First-principles data

EAM (force field) predicts that MgZrPdAg intermetallic (space group F-43m) has a min. optical phonon freq. at Γ (imag. as negative) of 125.9 cm-1. MACE-MPA-0 (machine-learned potential) gives Mn2CoZn intermetallic (space group P4mm) a min. optical phonon freq. at Γ (imag. as negative) of 152.2 cm-1. DFT-PBEsol predicts that TaW2Mo intermetallic (space group Fm-3m) has a min. optical phonon freq. at Γ (imag. as negative) of 170.7 cm-1. PET-OMAD-S (machine-learned potential) predicts that Sr3Mg2Au3Sn intermetallic (space group Amm2) has a min. optical phonon freq. at Γ (imag. as negative) of 47.46 cm-1. PET-OMAD-S (machine-learned potential) gives Mg3Ir2RhGa3 intermetallic (space group P-62m) a min. optical phonon freq. at Γ (imag. as negative) of 82.27 cm-1. PET-OMat-S (machine-learned potential) gives AuAg2In intermetallic (space group I4/mmm) a min. optical phonon freq. at Γ (imag. as negative) of 63.75 cm-1. MACE-MPA-0 (machine-learned potential) predicts that Ru2CoAg intermetallic (space group P3m1) has a min. optical phonon freq. at Γ (imag. as negative) of 62.17 cm-1. DFT-PBEsol gives YAgS2 (yttrium silver sulfide) (space group C2/m) a min. optical phonon freq. at Γ (imag. as negative) of 56.76 cm-1. DFT-PBEsol predicts that TaCo2Ni intermetallic (space group R-3m) has a min. optical phonon freq. at Γ (imag. as negative) of 104.0 cm-1. PET-OMat-S (machine-learned potential) predicts that Zr2TiGa2 (space group P4/mbm) has a min. optical phonon freq. at Γ (imag. as negative) of 88.84 cm-1. DFT-PBEsol gives Au2ZnAl2 intermetallic (space group Pmmn) a min. optical phonon freq. at Γ (imag. as negative) of 49.08 cm-1. DFT-PBEsol predicts that MgScGa intermetallic (space group P-62m) has a min. optical phonon freq. at Γ (imag. as negative) of 119.9 cm-1. DFT-PBEsol gives LaAu2GaSi (lanthanum gold gallium silicide) (space group P4/nmm) a min. optical phonon freq. at Γ (imag. as negative) of 56.17 cm-1. DFT-PBEsol gives NiAu2 intermetallic (space group C2/m) a min. optical phonon freq. at Γ (imag. as negative) of 68.89 cm-1. MACE-MPA-0 (machine-learned potential) gives TiCoNiGa intermetallic (space group F-43m) a min. optical phonon freq. at Γ (imag. as negative) of 164.1 cm-1. SevenNet-l3i5 (machine-learned potential) predicts that La3Pt2CuIn3 intermetallic (space group P-62m) has a min. optical phonon freq. at Γ (imag. as negative) of 59.03 cm-1. MEAM (force field) gives V2Ni13 (space group P-1) a min. optical phonon freq. at Γ (imag. as negative) of 127.3 cm-1. DFT-PBEsol predicts that Ti5Pt4Pd intermetallic (space group P4/mmm) has a min. optical phonon freq. at Γ (imag. as negative) of 45.59 cm-1. PET-MAD-S 1.6+D3(BJ) (machine-learned potential) gives SrAc2S2H4 (space group I4/mmm) a min. optical phonon freq. at Γ (imag. as negative) of 57.57 cm-1. SevenNet-l3i5 (machine-learned potential) predicts that Mg2YNi intermetallic (space group Cmcm) has a min. optical phonon freq. at Γ (imag. as negative) of 73.87 cm-1. SevenNet-l3i5 (machine-learned potential) gives LaBiO2Se (space group P21/m) a min. optical phonon freq. at Γ (imag. as negative) of 54.90 cm-1. DFT-PBEsol predicts that KTlCl2 (potassium thallium chloride) (space group Fm-3m) has a min. optical phonon freq. at Γ (imag. as negative) of 59.64 cm-1, an orientationally averaged electronic relative permittivity ε_r,∞ of 3.955, a long-wavelength refractive index n_∞ averaged over polarisation directions of 1.989 and a Δn (n_e − n_o) of 0.000. PET-OMat-S (machine-learned potential) gives Mn5FeCo4 intermetallic (space group P4/mmm) a min. optical phonon freq. at Γ (imag. as negative) of 86.70 cm-1. MACE-MPA-0 (machine-learned potential) predicts that La3Co2Ga3 intermetallic (space group C2/m) has a min. optical phonon freq. at Γ (imag. as negative) of 37.12 cm-1.